DFT results

crystal; case; functional; remark; result
WCp2H2 adsorbed on α-cristobalite SiO2(101) with 4.9 single silanols per nm²; coverage 0.61 × 10¹⁴ cm⁻², molecular state; r²SCAN+rVV10; -; "minimum non-bonding separation of adsorbate W from surface H 2.70 Å; largest-magnitude change in W-C bond length on adsorption (signed) 0.022 Å; largest-magnitude change in W-H bond length on adsorption (signed) 0.014 Å"
WF6 on the (0001) surface of θ-TaN with a full NH layer in the positions of the next N; coverage 1.12 × 10¹⁴ cm⁻², molecular state; r²SCAN+rVV10; "the program warned about an electronic state; an idealized termination"; "minimum non-bonding separation of adsorbate W from surface H 3.26 Å; largest-magnitude change in W-F bond length on adsorption (signed) 0.059 Å"